Calculated properties

Crystal; Space group; Case; Method; Remark; Result
O-vacancy defect with 2 added H near the interface of amorphous SiO2 on amorphous InGaZnO4, model 2; -; 0.5 Å from interface 1 on the amorphous InGaZnO4 side; DFT (r2SCAN); "one site in one model; includes a wider rearrangement of the stack; a lower structure may be missing; the passivant doesn't stay bonded at the defect; binding against interstitial H probably comes from the glass's unlike sites, not an attraction; a nearby site is lower; a lower state of another sort isn't counted; an unsure charge correction; not checked against measurements"; binding energy relative to 2 separated H interstitials 5.0 Å deep in amorphous SiO2 (positive for binding), with the Fermi level at the a-InGaZnO4 midgap 1.28 eV
β-Si3N4; P63/m; interstitial N, charge 0, spin 1/2, about Cs symmetry, nucleus: N with 3 Si at 1.71 to 1.74 Å, 2.73 Å from the atom with the most spin, mean of 2 alike; hybrid DFT (HSE06); -; p-projected spin magnetization within the atom's PAW sphere 0.007 electrons
reaction N2* → 2 N* on Ru/Si-terminated CsCl-type RuSi(110); -; -; r2SCAN+rVV10//rev-vdW-DF2; not checked against measurements; surface reaction energy ΔE, each adsorbate in its own cell 0.26 eV
dangling bond on a germanium atom with two Ge and one O nearest neighbors, in the vicinity of the GeO2/Ge(001) interface; -; 0.9 Å into the Ge from interface 1, total charge 0, reaction: Ge• + H2 → Ge-H + H; LC-ωPBE; "one path at one site in one model; the released atom ends up bonded, not free; not checked against measurements"; forward barrier height 1.20 eV
gas-phase reaction ZnMe(OH) → ZnMe + OH; -; -; ωB97M(2)//PBE0-D3(BJ); not checked against measurements; reaction enthalpy for bond cleavage at 298 K 434.0 kJ/mol
(001) face of bare monoclinic HfO2; -; ordered monolayer of the phosphonic acid C6H7O3P (R-PO(OH)2 → RPO3H* + H*, R = phenyl, H* on a surface anion); r2SCAN+rVV10 on rev-vdW-DF2 geometries; "not checked against measurements; a small difference, which magnifies errors; at one density or more, includes a rearrangement of the surface; at one density or more, protons moved, so the layer isn't quite the equation's product"; reaction energy ΔEr per molecule inserted into the monolayer (from 2.53 to 3.79 molecules/nm², negative if downhill) -3.1 eV
a-In-Zn-O (cation ratio In:Zn = 1:2); -; Zn atom (bonded to 4 O at 1.92 to 2.05 Å), defect-free quenched configuration #1; DFT (r2SCAN); "such values missed their lab check; a learned potential made the glass"; "zinc-67 quadrupolar coupling C_Q 19.6 MHz; asymmetry parameter of the nuclear quadrupole interaction 0.45"
otherwise hydrogen-covered germanium (110) face; -; band of the bend of SiH bonded to Ge (one mode per cell) at the reacting site after the step SiH3* → SiH* + H2(g) (at two bonded surface atoms (Ge-SiH3 and Ge-H)), simulation cell of 1.4 nm²; rev-vdW-DF2; the product may have lower forms; harmonic frequency 513 cm^-1
zinc-blende ZnS; F-43m, cubic; Cu interstitial defect, at the global minimum of its migration energy profile; DFT (r2SCAN); not checked against measurements; "relaxation volume in charge state +1 with the Fermi level at the valence band maximum 11.9 Å^3; ΔV_rel (q = +1, EF = EC) 21.3 Å^3"
an adatom of O on free-standing monolayer 2H-MoSe2; -; -; hybrid DFT (HSE06); "the same atoms are lower as another defect; such sites, shapes and spins missed their lab check"; "total spin moment, charge state 0 0.0 μ_B; dNN(O–Se), q = 0 1.64 angstrom; h_O above the outer atomic plane (q = 0) 1.51 angstrom; net Bader charge of O in the 0 charge state -0.99 e; total spin moment, charge state -1 1 μ_B; dNN(O–Se), q = -1 1.64 angstrom"
fluorinated (111) surface of bixbyite In2O3 with 3.4 bridging F atoms per nm², following adsorption of 0.6 HF per nm²; -; cell area 1.78 nm²; r2SCAN+rVV10; from a provisional projection; "average O-In back-bond ICOHP before surface modification (bonds that stay intact, surface O that receives 1 added H) -4.26 eV; avg. ICOHP (O–In back bonds, intact), after modification, surface O bound to 1 added H -2.58 eV"
NH2* + O* → NH* + OH* step on the (111) surface of Mo; -; -; RPBE//rev-vdW-DF2; not checked against measurements; surface reaction energy ΔE, each adsorbate in its own cell 0.37 eV
Au6 cluster adsorbed on graphene; -; most stable cluster geometry obtained, surface reaction not included; DFT-PBEsol; "the same calculation in r2SCAN+rVV10 missed its lab check; a larger cell may hold a lower, longer shape; the program warned about an electronic state"; binding energy of one atom to the rest of the adsorbed cluster, relative to an isolated adatom (positive if bound) 2.73 eV
3C-SiC; F-43m; Cd on Si's site, charge -2, no free-carrier scattering, 1e20 defects/cm³; r2SCAN + T-matrix and Boltzmann transport; "this method missed its lab check on dopants that give free carriers; the defect's scattering is probably a little low; may not be converged in the phonon mesh"; "κph at T = 200 K 269 W/mK; κph at T = 400 K 168 W/mK; κph at T = 600 K 122 W/mK"
quartz (silicon dioxide); P3221, trigonal; Nb dopant on a Si site, charge state -1, total spin 1, approximate point group C2; hybrid DFT (HSE06); -; "net spin magnetization summed over all Nb sites 1.55 electrons; net spin magnetization summed over all O sites 0.42 electrons; net spin magnetization summed over all Si sites 0.02 electrons"
formation of the OH⁻ fragment ion from gas-phase Sr(OH)2⁻ by neutral loss of Sr(OH); -; -; ωB97M-V//ωB97X-D3(BJ); not checked against measurements; ΔE of dissociation at 0 K 3.10 eV